Computed values

formula & symmetry & method & remark & result \\
\hline
ordered Mg0.5Hg0.5Te & I-42d & r2SCAN-L & - & hole mass (harmonic mean over directions) 0.277 m_e \\
ordered Zr0.5Ti0.5S2Br1.5Cl0.5 & P1 & HSE06+D3(BJ) & - & hole mass (harmonic mean over directions) 1.534 m_e; shear modulus (Hill average) 16.25 GPa; Young's modulus (Hill average) 40.64 GPa; highest zone-centre vibration of the computed cell 597.1 cm⁻¹; energy of mixing from Zr2S4Br3Cl and Ti2S4Br3Cl in the P1 structure 5.109 meV/atom; Poisson's ratio (Hill average) 0.250 \\
ordered Ba0.5Sr0.25Ca0.25Te & P2/m & DFT (r2SCAN) & - & hole mass (harmonic mean over directions) 0.420 m_e \\
SrAgAsO4 & Cmcm & DFT-PBEsol & - & hole mass (harmonic mean over directions) 1.441 m_e; shear modulus (Hill average) 24.56 GPa; Young's modulus (Hill average) 67.30 GPa; Poisson's ratio (Hill average) 0.370; longitudinal speed of sound in a polycrystal 4.737 km/s \\
ordered Ba0.5Sr0.5TeO4 & R-3 & r2SCAN+D3(BJ) & doubtful & hole mass (harmonic mean over directions) 3.258 m_e \\
O2 S4 Sr1 Ta2 & C2 & rMS-RPBEl & - & hole mass (harmonic mean over directions) 1.291 m_e \\
In4AlSb5 & I-4 & DFT (r2SCAN) & - & hole mass (harmonic mean over directions) 0.068 m_e \\
Ag2 Bi1 Ga1 S4 & I-4 & DFT (LDA) & - & hole mass (harmonic mean over directions) 0.686 m_e \\
ordered AlP0.25As0.25Sb0.5 & Pmm2 & mTASK & - & hole mass (harmonic mean over directions) 0.299 m_e \\
Ge1 O6 Si1 Sn1 & P312 & hybrid DFT (HSE06) & doubtful & hole mass (harmonic mean over directions) 2.058 m_e \\
ordered Cd0.25Hg0.25Zn0.5S & P3m1 & DFT (LDA) & - & hole mass (harmonic mean over directions) 0.233 m_e \\
La1 Na1 O1 S1 & P4/nmm & BEEF-vdW & doubtful & hole mass (harmonic mean over directions) 0.876 m_e \\
Au2 C2 N2 O1 S1 & Pm & DFT (LDA) & doubtful: it relaxed to a cell whose proportions differ from the given one's by over 8% & hole mass (harmonic mean over directions) 0.755 m_e \\
Ag1 I3 Na2 & Immm & rMGGAC & doubtful & hole mass (harmonic mean over directions) 1.277 m_e \\
Mg2 S3 Se2 Sn3 & R-3m & optB88-vdW & doubtful: the gap is so narrow that the bands may be inverted & hole mass (harmonic mean over directions) 0.185 m_e \\
S3 Se3 Sn2 Ti1 & P3m1 & rSCAN & - & hole mass (harmonic mean over directions) 0.221 m_e \\
chalcopyrite ZnSiN2 & - & DFT-PBEsol & - & hole mass (harmonic mean over directions) 1.183 m_e; shear modulus (Hill average) 120.3 GPa; Young's modulus (Hill average) 303.4 GPa; elastic constant C11 314.4 GPa; elastic constant C12 148.8 GPa \\
Ba1 Ca2 Nb2 O9 Sr1 & P-3m1 & r2SCAN+D3(BJ) & doubtful & hole mass (harmonic mean over directions) 1.957 m_e \\
MgPO3 & R-3 & DFT (r2SCAN) & - & hole mass (harmonic mean over directions) 2.654 m_e \\
Ga3BN2P2 & P-4m2 & OFR2 & - & hole mass (harmonic mean over directions) 0.242 m_e \\
ordered Cs2S0.5Se0.5 & P4/mmm & MS-B86bl & doubtful & hole mass (harmonic mean over directions) 2.748 m_e \\
Ra2ZnF6 & P-3m1 & WC & doubtful & hole mass (harmonic mean over directions) 3.211 m_e \\
Be1 Ca1 H1 P1 & P3m1 & DFT (LDA) & - & hole mass (harmonic mean over directions) 0.321 m_e \\
ordered KAlSe1.5S0.5 & P1 & WC & - & hole mass (harmonic mean over directions) 2.323 m_e; energy of mixing from KAlS2 and KAlSe2 in the C2 structure 2.794 meV/atom \\
Br2 Ca3 I1 P1 & P4/mmm & DFT (LDA) & - & hole mass (harmonic mean over directions) 0.355 m_e \\
Ba2 Bi1 La1 O6 & R-3 & DFT-PBEsol & doubtful & hole mass (harmonic mean over directions) 1.569 m_e \\
ordered Mg0.2Zn0.8S & I-4m2 & DFT (LDA) & - & hole mass (harmonic mean over directions) 0.427 m_e \\
H3 K1 Na2 & Immm & DFT (r2SCAN) & doubtful & hole mass (harmonic mean over directions) 1.986 m_e \\
CsZn4P2As & P4/mmm & DFT (r2SCAN) & - & hole mass (harmonic mean over directions) 0.332 m_e \\
Ca1 Cd1 I2 O2 Pb1 & Cm & MS-B86bl & doubtful & hole mass (harmonic mean over directions) 1.521 m_e \\
LiHfIrSn & F-43m & mBEEF & - & hole mass (harmonic mean over directions) 0.620 m_e \\
K1 S1 Tl1 & P3m1 & N12 & - & hole mass (harmonic mean over directions) 1.242 m_e; shear modulus (Hill average) 6.81 GPa; Young's modulus (Hill average) 17.56 GPa; elastic constant C11 25.50 GPa; elastic constant C12 8.82 GPa \\